{"compound": "Ag8Ru8O27", "space_group": "P-4m2", "method": "r²SCAN", "density [g/cm^3]": 6.77, "energy above the convex hull of competing phases [meV per atom]": 26, "cohesive energy per atom [eV atom⁻¹]": 4.21, "DOS at EF [per eV per atom]": 0.39}
{"compound": "Ti7Ga4O16", "space_group": "P6_3/mmc", "method": "r²SCAN", "density [g/cm^3]": 4.28, "energy above the convex hull of competing phases [meV per atom]": 109, "cohesive energy per atom [eV atom⁻¹]": 6.06, "DOS at EF [per eV per atom]": 0.15}
{"compound": "SnAl3In4Mg3SbN12", "space_group": "P1", "method": "r²SCAN", "density [g/cm^3]": 5.31, "energy above the convex hull of competing phases [meV per atom]": 33, "cohesive energy per atom [eV atom⁻¹]": 4.33}
{"compound": "TaW2B3", "space_group": "Cmcm", "method": "r²SCAN", "density [g/cm^3]": 15.13, "energy above the convex hull of competing phases [meV per atom]": 21, "cohesive energy per atom [eV atom⁻¹]": 7.61, "DOS at EF [per eV per atom]": 0.31}
{"compound": "IrLa2", "space_group": "C2/m", "system": "no spin", "method": "r²SCAN", "density [g/cm^3]": 8.15, "cohesive energy per atom [eV atom⁻¹]": 5.68, "DOS at EF [per eV per atom]": 0.953}
{"compound": "TaO(AsO4)", "space_group": "Pnma", "method": "r²SCAN", "density [g/cm^3]": 5.05, "energy above the convex hull of competing phases [meV per atom]": 9, "cohesive energy per atom [eV atom⁻¹]": 5.75}
{"compound": "Ge2MoN4", "space_group": "P-6m2", "method": "r²SCAN", "density [g/cm^3]": 6.08, "energy above the convex hull of competing phases [meV per atom]": -49, "cohesive energy per atom [eV atom⁻¹]": 4.99}
{"compound": "AgPr18Cs17S36", "space_group": "P3m1", "method": "HSEsol", "density [g/cm^3]": 4.54, "energy above the convex hull of competing phases [meV per atom]": 5}
{"compound": "Mg3HfTi5O3N6", "space_group": "C2/m", "method": "r²SCAN", "density [g/cm^3]": 5.89, "energy above the convex hull of competing phases [meV per atom]": 55, "cohesive energy per atom [eV atom⁻¹]": 6.24, "DOS at EF [per eV per atom]": 0.32}
{"compound": "Au2Ag6Pt19Ni8Mg", "space_group": "P-3m1", "method": "r²SCAN", "density [g/cm^3]": 16.25, "energy above the convex hull of competing phases [meV per atom]": 26, "cohesive energy per atom [eV atom⁻¹]": 4.89, "DOS at EF [per eV per atom]": 0.58}
{"compound": "RuZr6Te2", "space_group": "P-62m", "method": "r²SCAN", "density [g/cm^3]": 7.69, "energy above the convex hull of competing phases [meV per atom]": 1, "cohesive energy per atom [eV atom⁻¹]": 5.66, "DOS at EF [per eV per atom]": 0.67}
{"compound": "Fe2Ba2As4O11", "space_group": "I4/mcm", "method": "r²SCAN+U", "density [g/cm^3]": 4.67, "energy above the convex hull of competing phases [meV per atom]": -21}